Simulation summary

formula	symmetry	system	theory	remark	result
a-InGaZnO<sub>4</sub> model prepared by cooling at 270 K/ps	-	In atom (with a share of the trapped electrons; neighbours O at 2.12, 2.23, 2.38 and 2.51 Å; nearest metal Zn at 2.80 Å; 2.46 Å from the defect) at interstitial H (charge -1; as a hydroxyl; nearest metals Ga at 2.4 Å, In at 2.5 Å, Zn at 2.6 Å, In at 2.7 Å and Zn at 2.7 Å)	HSE06 on r²SCAN geometries	such values missed their lab check, which had only other elements; a learned potential made the glass; it may ionize in a larger cell; metals trap two of the electrons, and in HSE06 such forms are almost never as stable as charge +1; includes a lasting rearrangement of the glass	¹¹⁵In C_Q -352 MHz; EFG asymmetry parameter η 0.38
gas-phase dissociation CrO2HEt⁺ (rearranged) → CrO2H + C2H5⁺	-	-	ωB97M-V//ωB97X-D3(BJ)	not checked against measurements; unsure, as CCSD(T) disagrees; the double hybrid and the other functionals disagree	dissociation energy (T = 0 K) 3.48 eV
gas-phase reaction BH2(tBu) → BH3 + Me2C=CH2	-	-	CCSD(T)//PBE0-D3(BJ)	the same calculation in ωB97M-V missed its lab check; the saddle lies below the separated products	one-step activation enthalpy at 298 K 78.9 kJ mol⁻¹
gold (Au)	Fm-3m	freestanding 3.06 nm thick membrane with (110) surface orientation, made, 21 atomic layers, 300 K, current along [1-10]	RPBE on rescaled r²SCAN geometries	not checked against measurements	G<sub>ball</sub>/W 35.1 G₀/nm; ballistic Landauer conductance per cross-sectional area G/A 0.872 ×10¹⁵ S/m²; specific ballistic conductance (G/A) divided by its bulk value 0.999; σ/σ<sub>bulk</sub> (same constant τ) 0.951
heavily Bi-doped 4H-SiC (P6_3mc) with 6.25% substitution on the Si sublattice (3.0×10²¹ cm⁻³)	-	periodic array of neutral dopants, site beside 4 C (quasi-cubic), at the undoped r2SCAN lattice, site symmetry 3m, no spin-orbit coupling	HSE06 on r²SCAN geometries	not checked against measurements; another form is close in energy, and other methods may prefer it	rigid-band Fermi level above the CBM of the pristine host at the same electron density 0.547 eV; rigid-band density of states at the Fermi level of the undoped host at the same electron concentration 1.1e+22 per eV per cm³
titanium (Ti)	P6<sub>3</sub>/mmc	molybdenum on a titanium site at an I2-type (0001) stacking fault	RPBE on r²SCAN geometries	not checked against measurements; a lower structure may be missing	ΔE<sub>seg</sub> (site adjacent to the fault plane, nearest position, negative = segregation favored) -0.200 eV
free-standing HfO<sub>2</sub> slab (parent phase: monoclinic P21/c, orientation: (010), cation layers: 7)	-	bare	r²SCAN on r²SCAN+rVV10 geometries	not checked against measurements	specific surface energy (mean of both faces) 1.6 J m⁻²; energy difference E − E<sub>m</sub> (m: bulk monoclinic P21/c phase) 374.4 meV per cation; size of the vacuum-level shift from one face to the other 0.00 eV
amorphous Ta2O5 with 4.7 OH per nm²	-	surface Ta atom (bonded to 6 O; 2.8 Å below the surface's top heavy atom; one of 3 alike)	HSE06 ΔSCF on r²SCAN+rVV10 geometries	its lab check passed, but had no case like this; one small patch, and a learned potential made the glass; the surface is metastable, as it has a lower form; its calibration, in a metal, may not carry over; less sure for a transition metal in a compound	vacuum-referenced Ta 4f7/2 core-level binding energy calibrated against one experimental peak 30.97 eV
diffusion of the pair of substitutional Cu and a vacancy on N sites along the Σ3 (112)[1-10] symmetric tilt grain boundary in rock-salt TiN	-	-	DFT (PBEsol)	not checked against measurements; a path might leave an antisite behind	migration energy barrier in the [11-1] direction 5.08 eV; excess migration barrier over bulk for the easiest direction -0.25 eV; migration barrier in the easiest direction minus the bulk's, plus the segregation energy -4.22 eV
beta-gallium(III) oxide	-	lithium in an interstitial position, charge +1	DFT (PBEsol)	-	d<sub>NN</sub>(Li–O) 1.75 angstrom; Li–O stretching force constant for the nearest O atom 7.3 eV/Å²; distance from Li to each of its 2nd to 3rd closest O neighbors 1.85 angstrom; bond-stretching force constant between lithium and each of its 2nd to 3rd closest oxygen atoms 3.8 eV/Å²; separation between lithium and its 4th closest neighboring oxygen atom 2.27 angstrom; k<sub>stretch</sub>(Li–O) for the 4th nearest O -1.0 eV/Å²
gaseous BHBr2	-	name: dibromoborane	binary-encounter-Bethe (BEB) theory on Hartree-Fock orbitals with an ωB97M-V threshold	not checked against measurements	σ<sub>ion</sub> (total, electron impact, 100 eV) 9.17 Å²; σ<sub>ion</sub> (total, electron impact, 200 eV) 6.90 Å²; σ<sub>ion</sub> (total, electron impact, 500 eV) 3.88 Å²; σ<sub>ion</sub> (total, electron impact, 1000 eV) 2.31 Å²
gaseous ZrCl4(NH3)⁻	-	doublet, anion of: amminetetrachlorozirconium	ωB97X-D3(BJ)	-	largest angle subtended at Zr by Cl and N 171 °